Computed values

1. m-hafnium dioxide, carbon–niobium complex (C<sub>O</sub>–Nb<sub>Hf</sub>), charge 0, spin 1/2, on the O site with 4 Hf at a mean 2.20 Å, about C1 symmetry, nucleus: Hf with 6 O at 2.03 to 2.25 Å and 1 C at 2.37 Å, 2.37 Å from the atom with the most spin: DD-PBE0 on HSE06 geometries (remark: hardly checked against measurements for such a metal; this charge is never the stable one; the isotropic part lacks core polarization) isotropic ¹⁷⁷Hf hyperfine coupling a 72.4 MHz, axial ¹⁷⁷Hf hyperfine coupling b (A∥ = a + 2b) 12.0 MHz